| formula | space group | theory | bulk modulus [GPa] |
|---|---|---|---|
| MgY2SnO6 | R-3 | SevenNet-0 (machine-learned potential) | 101 |
| orthorhombic ordered Sn₀.₅Ge₀.₂₅Si₀.₂₅O₂ | Cmmm | PET-OMAD-S (machine-learned potential) | 221 |
| tetragonal ordered Mg₀.₅Hg₀.₂₅Zn₀.₂₅S | P4̄m2 | BEEF-vdW | 55 |
| trigonal Zr₃WIn₂C₂ | P3m1 | PBEsol | 147 |
| orthorhombic Ta₆MoRh | Cmmm | PET-MAD-S 1.6 (machine-learned potential) | 167 |
| hexagonal ordered Rb₀.₅Cs₀.₅YS₂ | P6̄m2 | PBEsol+SOC | 46 |
| RbHgBiBr6 | P312 | PBEsol | 11 |
| cubic SrGeF₆ | Fm3̄m | SevenNet-0 (machine-learned potential) | 51 |